First-principles data

crystal & symmetry & system & functional & remark & result \\
\hline
3-layer stack of GaS in AbbA CaaC AccA stacking & - & stacking listed bottom to top, anions in uppercase & HSE06 on r²SCAN+rVV10 geometries & not checked against measurements & calculated band gap 2.65 eV \\
hexagonal Ni₃Sn & - & r2SCAN-relaxed structure & PBEsol + Boltzmann transport with a constant mean free path & not checked against measurements & transverse orbital magnetoresistance Δρ/ρ (averaged over three axes, with field times mean free path at 100 T nm) 1.2 %; transverse orbital magnetoresistance Δρ/ρ (averaged over three axes, with field times mean free path at 1000 T nm) 32 %; longitudinal orbital magnetoresistance Δρ/ρ (averaged over three axes, with field times mean free path at 100 T nm) 0.63 %; longitudinal orbital magnetoresistance Δρ/ρ (averaged over three axes, with field times mean free path at 1000 T nm) 14 % \\
PH3 adsorbed on θ-TaN(0001), with a full layer of NH in the places of the next N & - & coverage 1.12 per nm², intact & vdW-DF2 & not checked against measurements; an idealized termination & adsorption energy (negative if bound) -0.22 eV \\
intermediate species in the vapor-phase ligand exchange of ZnCl₂ with Al(C₂H₅)₃ producing Zn(C₂H₅)Cl and Al(C₂H₅)₂Cl & - & singlet, with both the reactant and the product bonds & ωB97X-D3(BJ) & - & entropy at 298 K and 1 bar relative to the separated reactants -167.9 J/(mol K); total Hirshfeld charge on the first reactant's atoms -0.02 e \\
trigonal Ta₂C (tantalum hemicarbide) & P3̄m1, #164 & vacancy-mediated cobalt diffusion, substitutional on the Ta site, paired with V_Ta & RPBE on r²SCAN geometries & not checked against measurements; activation energies built on it missed their lab check & migration barrier (within the (001) plane) 2.91 eV; upper bound on the migration barrier (in all three dimensions) 4.45 eV; top of the highest hop in which the guest moves (above the lowest guest-vacancy pair) 2.15 eV \\
monoclinic HfO₂(010) slab contacted on both sides by TiN(001) & - & added O atom (bonded to 3 Hf at 2.10 to 2.20 Å and 1 Ti at 2.16 Å; 2.1 Å into the monoclinic HfO2(010) from the electrode's outer plane) at interstitial O (2.1 Å into the monoclinic HfO2(010) from the electrode's outer plane) in a stack & LAK ΔSCF on r²SCAN geometries & atoms' shifts narrowly missed their lab check; one small model of the interface; the stack has a lower, rebuilt form; includes a wider rearrangement of the stack; atoms move off their sites; the oxide's binding energies are probably too high & core-level O 1s binding energy (from the Fermi level, calibrated to one measured line) 531.57 eV \\
the reaction Co(CO)3(NO)(g) + 4 SiH2I2(g) → CoSi2(s) + 2 SiI4(g) + 3 CO(g) + 4 H2(g) + NO(g) & - & - & ωB97M(2) with measured sublimation enthalpies and rev-vdW-DF2's formation energy of the solid & the same calculation in ωB97M-V missed its lab check & reaction enthalpy at 298 K 2.54 eV \\
N₂_ads → 2 N_ads on Ru(0001) (NH precoverage = 5.9 nm⁻²) & - & lateral cell area: 1.02 nm² & r²SCAN+rVV10//rev-vdW-DF2 & the same calculation in rev-vdW-DF2 missed its lab check on clean surfaces' barriers; the barrier may be too high, as the path starts above the reactants' lowest state & activation barrier from the adsorbed reactant 2.10 eV; reverse activation barrier from the separately adsorbed products 2.73 eV; energy of the transition state relative to the gas-phase reactant 1.16 eV; energy of the transition state less that on the clean surface, both relative to the gas 0.55 eV \\
bare β-Si3N4(10-10) & - & etch step Br2(g) → Br (on 1 N) + Br (on 1 Si), with the surface's N-Si parted (Br2 breaking its Br-Br bond), 1.32 nm² cell & r²SCAN+rVV10 & not checked against measurements; no saddle was found & activation barrier (from the start of the path) 0.00 eV \\
180° wall with an (010) wall plane in the polar o-phase (Pca2_1) of Hf₀.₃₇₅Zr₀.₆₂₅O₂ & - & phase flip of the tetragonal pattern, polar layers coincident across the wall, Pbca-like local stacking, a single random decoration of 168 lattice sites & PBEsol on r²SCAN+rVV10 geometries & not checked against measurements & wall energy -19 mJ/m²; mean barrier for the wall to move one step, held flat (with oxygen crossing the cation plane) 228 mJ/m² \\
H at an O vacancy site in amorphous Sn Zn oxide with Sn and Zn in the atomic ratio 1:2 & - & charge: -1, H–Sn bond: 1.70 Å, nearest O to H: 2.29 Å & r2SCAN & a learned potential made the glass; this method's wavenumbers just missed their lab check & highest harmonic wavenumber of H 1949 cm-1; Bader charge of H -0.25 e \\
Ti(CH3CH(CH3)OH)(CH3CH(CH3)O)N adsorbed on N/Ti-terminated TiN(100) & - & - & optB88-vdW//rev-vdW-DF2 & the same calculation in rev-vdW-DF2 missed its lab check & formation energy (against Ti(s), CH4(g), H2O(g), NH3(g) and H2(g)) 0.72 eV \\